With PET-MAD-S 1.6 (machine-learned potential), we obtain for tetragonal molybdenum digermanide (applied [001]–[100] shear of +1.5%) a softest optical mode frequency at q = 0 (negative if unstable) of 182.0 cm⁻¹.